Task: estimate the r2SCAN result for Ca3Ag8Zn3 (Immm).
Answer: width of the photon-energy range with hyperbolic dispersion 0.00 eV and avg. Im ε_inter for λ from 800 to 2500 nm 51

Q: What does r2SCAN give for Cu3Al2 (R-3m)?
A: The width of the photon-energy range with hyperbolic dispersion is 0.00 eV and the avg. Im ε_inter for λ from 800 to 2500 nm is 7.3.

Task: estimate the r²SCAN+rVV10 result for HgSnBi2 (R-3m).
Answer: width of the photon-energy range with hyperbolic dispersion 0.00 eV and avg. Im ε_inter for λ from 800 to 2500 nm 56

Q: What does r2SCAN give for Sr2Pt2Zn (Immm)?
A: The width of the photon-energy range with hyperbolic dispersion is 0.00 eV and the avg. Im ε_inter for λ from 800 to 2500 nm is 18.

Q: What does r2SCAN give for CaAuZn2Al (Imm2)?
A: The width of the photon-energy range with hyperbolic dispersion is 0.00 eV and the avg. Im ε_inter for λ from 800 to 2500 nm is 26.

Task: estimate the r2SCAN result for Sr8Rh3Ag2 (Cmmm).
Answer: width of the photon-energy range with hyperbolic dispersion 0.00 eV and avg. Im ε_inter for λ from 800 to 2500 nm 31

Q: What does r2SCAN give for Sr2PtAgN (P4/mmm)?
A: The width of the photon-energy range with hyperbolic dispersion is 0.00 eV and the avg. Im ε_inter for λ from 800 to 2500 nm is 15.

Q: What does r2SCAN give for In7Sn4Bi (C2/m)?
A: The width of the photon-energy range with hyperbolic dispersion is 0.00 eV and the avg. Im ε_inter for λ from 800 to 2500 nm is 65.

Task: estimate the r2SCAN result for Zr2Al (Cmcm).
Answer: width of the photon-energy range with hyperbolic dispersion 0.00 eV and avg. Im ε_inter for λ from 800 to 2500 nm 43

Task: estimate the r2SCAN result for SrCu3Si (Imma).
Answer: width of the photon-energy range with hyperbolic dispersion 0.00 eV and avg. Im ε_inter for λ from 800 to 2500 nm 30

Q: What does r2SCAN give for Sr3Pd8Au (R-3m)?
A: The width of the photon-energy range with hyperbolic dispersion is 0.00 eV and the avg. Im ε_inter for λ from 800 to 2500 nm is 33.

Task: estimate the r2SCAN result for Ca2Zn5Sn (Cmcm).
Answer: width of the photon-energy range with hyperbolic dispersion 0.00 eV and avg. Im ε_inter for λ from 800 to 2500 nm 42

Task: estimate the r2SCAN result for LaRuGe2Si (I4mm).
Answer: width of the photon-energy range with hyperbolic dispersion 0.00 eV and avg. Im ε_inter for λ from 800 to 2500 nm 26

Q: What does r2SCAN give for MnCuSb2 (Amm2)?
A: The width of the photon-energy range with hyperbolic dispersion is 0.00 eV and the avg. Im ε_inter for λ from 800 to 2500 nm is 37.

Task: estimate the r2SCAN result for Ca2Al3Sn (R-3m).
Answer: width of the photon-energy range with hyperbolic dispersion 0.00 eV and avg. Im ε_inter for λ from 800 to 2500 nm 40

Task: estimate the r2SCAN result for MgPt6B3 (Cm).
Answer: width of the photon-energy range with hyperbolic dispersion 0.00 eV and avg. Im ε_inter for λ from 800 to 2500 nm 50

Q: What does r2SCAN give for Sc5Ag4Au (P4/mmm)?
A: The width of the photon-energy range with hyperbolic dispersion is 0.00 eV and the avg. Im ε_inter for λ from 800 to 2500 nm is 16.

Q: What does r2SCAN give for Ni7SnSb2 (I4/mmm)?
A: The width of the photon-energy range with hyperbolic dispersion is 0.00 eV and the avg. Im ε_inter for λ from 800 to 2500 nm is 58.

Q: What does r2SCAN give for TiPtZn (P-3m1)?
A: The width of the photon-energy range with hyperbolic dispersion is 0.00 eV and the avg. Im ε_inter for λ from 800 to 2500 nm is 50.

Q: What does r2SCAN give for PtCu5Ga2 (Pbam)?
A: The width of the photon-energy range with hyperbolic dispersion is 0.00 eV and the avg. Im ε_inter for λ from 800 to 2500 nm is 46.

Q: What does r2SCAN give for Ca2Cu2Sn (Immm)?
A: The width of the photon-energy range with hyperbolic dispersion is 0.00 eV and the avg. Im ε_inter for λ from 800 to 2500 nm is 26.

Task: estimate the r2SCAN result for Ba2MgAu3Zn4 (P-4m2).
Answer: width of the photon-energy range with hyperbolic dispersion 0.00 eV and avg. Im ε_inter for λ from 800 to 2500 nm 38

Task: estimate the r2SCAN result for BaPtAl (Pnma).
Answer: width of the photon-energy range with hyperbolic dispersion 0.00 eV and avg. Im ε_inter for λ from 800 to 2500 nm 36

Q: What does r2SCAN give for ZrV2 (P63/mmc)?
A: The width of the photon-energy range with hyperbolic dispersion is 0.00 eV and the avg. Im ε_inter for λ from 800 to 2500 nm is 49.

Q: What does r2SCAN give for HfZrCu (P4/mmm)?
A: The width of the photon-energy range with hyperbolic dispersion is 0.00 eV and the avg. Im ε_inter for λ from 800 to 2500 nm is 41.

Task: estimate the r2SCAN result for Ca2Rh3IrAs4 (P-4m2).
Answer: width of the photon-energy range with hyperbolic dispersion 0.00 eV and avg. Im ε_inter for λ from 800 to 2500 nm 34

Task: estimate the r2SCAN result for Mg4Pt15Zn (P4/mmm).
Answer: width of the photon-energy range with hyperbolic dispersion 0.00 eV and avg. Im ε_inter for λ from 800 to 2500 nm 34

Task: estimate the r2SCAN result for Y2Co3Ge (P63/mmc).
Answer: width of the photon-energy range with hyperbolic dispersion 0.00 eV and avg. Im ε_inter for λ from 800 to 2500 nm 34

Task: estimate the r2SCAN result for Pd3CuAl4 (P4/mmm).
Answer: width of the photon-energy range with hyperbolic dispersion 0.00 eV and avg. Im ε_inter for λ from 800 to 2500 nm 20

Task: estimate the r2SCAN result for AgIn (P21/m).
Answer: width of the photon-energy range with hyperbolic dispersion 0.00 eV and avg. Im ε_inter for λ from 800 to 2500 nm 53

Task: estimate the r2SCAN result for Ni3Pd5 (P4/mmm).
Answer: width of the photon-energy range with hyperbolic dispersion 0.00 eV and avg. Im ε_inter for λ from 800 to 2500 nm 38

Q: What does r2SCAN give for Mg6GaAl2 (C2/c)?
A: The width of the photon-energy range with hyperbolic dispersion is 0.00 eV and the avg. Im ε_inter for λ from 800 to 2500 nm is 89.